Computed values

CdHg4Te8Zn3 (Cmm2), neutral V_{Zn} defect (site 1 of 2), relative to the pure elements, supercell of 32 atoms; LDA (remark: doubtful: it includes the strain energy of another functional's geometry); E_f 1.65 eV
Bi8O8S3Te (C2/m); HSE06; calculated band-gap energy 0.84 eV
rock-salt tin selenide (Fm-3m), Cr_{Sn} defect, 1/16 substitution; HSE06 (remark: doubtful: it includes the strain energy of another functional's geometry); substitution energy -0.07 eV
CaCu3Mg3 (P6_3/m), (0001) face, 4.2-Å-thick slab; r2SCAN (remark: doubtful); mean density of states in a window of roughly ±0.2 eV centred on EF 0.419 states/eV per atom
Mg4NiSc5 (P4/mmm), Cd_{Mg} defect (site 1 of 2), dopant: Cd, 12.5%; MS-B86bl (remark: doubtful: a missing or small moment may come from starting with too little spin, or none); total spin magnetic moment of the cell 0.002 Bohr magnetons; max. atomic spin moment ms 0.001 Bohr magnetons
AgInTiZn (P4mm), (1 1 0) face, 6.3-Å-thick slab; PBEsol; work function 4.26 eV
ClCoHO (P6_3mc), (11-20) face, 6.6-Å-thick slab; HSE06; max. atomic spin moment ms 2.651 Bohr magnetons
Nb2Ru6B (Fm-3m), (111) surface, 4.5 Å film; r2SCAN; work function 4.96 eV
K8NaLi3P4 (Imm2); PBEsol; formation energy per atom -0.32 eV/atom
Sr2ScBiO6 (R-3); HSE06; electron band mass 0.61 m0
CuLaO3 (R-3c), Cl_{Cu} defect, 1/8 substitution; r2SCAN; mean density of states in a window of roughly ±0.4 eV centred on EF 0.168 states/eV per atom
Ca3PdIn3Sn2 (P-62m), (10-10) surface, 6.5 Å film; BEEF-vdW; work function 3.85 eV
Ba4LaO12Ru3 (R-3m); MS-B86bl (remark: not the ground state); mean density of states in a window of roughly ±0.4 eV centred on EF 0.385 states/eV per atom; DOS spin polarization near EF -29.76 %; max. atomic spin moment ms 1.400 Bohr magnetons
HfInPd2, (110)-oriented film, thickness ≈ 10 Å, Mg substituted for the outermost In; r2SCAN; mean density of states in a window of roughly ±0.2 eV centred on EF 0.562 states/eV per atom
B2PV5 (I4/mcm), neutral P_{V} defect (14-fold site), relative to the pure elements, supercell of 32 atoms; vdW-DF-cx (remark: doubtful: it includes the strain energy of another functional's geometry); E_f 2.66 eV
Ti2SnN (P63/mmc), (11-20) surface, 6.3 Å film; PBEsol; work function 3.81 eV